Task: estimate the PET-MAD, on structures that it relaxed and DFT didn't result for the (0001) facet of hexagonal Dy3Co11B4 (dysprosium cobalt boride) [P6/mmm, #191] (remark: on the Co side of (0001), next to Co).
Answer: activation energy for NH3* dissociation (ML potential energies and geometries) 0.56 eV, transition-state energy ETS for dissociative adsorption of NH3 (ML force field for both relaxation and energies) -0.63 eV and co-adsorption energy of neighbouring NH3 fragments from a machine-learning interatomic potential at its own optimised geometries -2.10 eV